Simulation summary

r²SCAN with HSE06 band edges run on tetragonal MgBeS₂ (magnesium beryllium sulfide) (I-42d), missing sulfur atom finished: double donor level (+2/+1) above E_v = 2.11 eV, double donor level (+2/+1) below E_c = 2.07 eV, donor level (+1/0) above E_v = 2.50 eV, donor ionization energy (+1/0) = 1.69 eV
r²SCAN run on (100)-oriented triclinic Ca₂BaSi₃O₉ surface (P-1), O-terminated, with O and O beneath finished: surface relaxation Δz of the outer O atoms (relative to the slab center, outward positive) = -0.24 angstrom
r²SCAN+rVV10 with HSE06 band edges run on Na4HgP2 (R-3m), C on P's site, in the growth that favours it most finished: formation energy ΔE_f with the Fermi level at the center of the bandgap = 3.86 eV
PBE0 run on cubic yttrium oxide, germanium-calcium pair (Ge_{Y}–Ca_{Y}) (remark: some electrons of Ca_Y–Ge_Y(-3) may be the host's own; some electrons of Ca_Y–Ge_Y(-4) may be the host's own) finished: transition level (-3/-4) above E_v = 5.94 eV
r²SCAN run on (100)-oriented β-sodium aluminate surface, O-terminated, with NaAl beneath finished: surface energy σ = 1.4 J m⁻²
r²SCAN run on WCo3 (P-6m2), dilute In solute (remark: it replaces Co; Another defect let the crystal relax to a form that is 4 meV per atom lower, so the crystal may be unstable, though in a metal so small a gain may come from the sampling of k-points) finished: solution energy at the solubility limit = 0.03 eV, misfit volume ΔV = 10.2 Å³ per solute atom
r²SCAN+rVV10 run on rhombohedral UO₂F₂ (uranyl fluoride) (R-3m) finished: exfoliation energy per unit area = 12.5 meV Å⁻², E_exfoliation = 38 meV/atom, monolayer ionization energy = 9.21 eV
r²SCAN run on cubic BaB₆ (barium hexaboride) (Pm-3m), neutral missing boron atom, B-rich chemical potentials finished: defect formation enthalpy ΔH_f = 4.9 eV
HSE06 run on Cu2GaAlO4 (P-3m1), interstitial H finished: donor level (+1/0) above E_v = 0.73 eV, donor ionization energy (+1/0) = 2.15 eV, acceptor ionization energy (0/-1) = 2.19 eV, acceptor level (0/-1) below E_c = 0.69 eV
r²SCAN+rVV10 with HSE06 band edges run on orthorhombic intermetallic Ba₂ZnBi₂ (Ibam), zinc antisite on the barium site, growth conditions giving the lowest defect formation energy (remark: further charges may be stable) finished: formation energy at the VBM for charge state 0 = 1.52 eV, formation energy at the VBM for charge state -2 = 1.90 eV
r²SCAN run on Ca3TeO6 (P21/c), (010) surface, ending in O over O and CaO finished: surface relaxation Δz of the outer O atoms (relative to the slab center, outward positive) = -0.17 angstrom
r²SCAN with HSE06 band edges run on orthorhombic Zn₃BeO₄ (zinc beryllium oxide) (Pmn2₁), zinc interstitial (remark: further charges may be stable) finished: double donor level (+2/+1) above E_v = 3.26 eV, double donor level (+2/+1) below E_c = 0.22 eV, donor ionization energy (+1/0) = 0.06 eV
HSE06 run on ZnSe (zinc selenide), zinc divacancy (v_{Zn}–v_{Zn}) (remark: v_Zn–v_Zn(0) can rearrange into a lower defect; the host may rearrange around v_Zn–v_Zn(0); v_Zn–v_Zn can rearrange into a lower defect; the host may rearrange around v_Zn(+1)) finished: E_bind (Fermi level at the valence band maximum, positive if bound) = 1.30 eV
r²SCAN run on (100)-oriented triclinic Ca₅Ge₃O₁₁ surface (P-1), terminated by 2 O, with Ca (out of CaGe), Ge (out of CaGe) and 2 O beneath, from the bulk band edges finished: valence band maximum below the vacuum level = 6.2 eV
r²SCAN+rVV10 run on CdSe0.25Te0.75 (P63mc), random alloy finished: cell volume per atom = 33 Å^3/atom
r²SCAN+rVV10 with HSE06 band edges run on sphalerite-type cadmium selenide, missing cadmium atom finished: unpaired-spin count for q = -1 = 1, unpaired-spin count for q = -2 = 0.00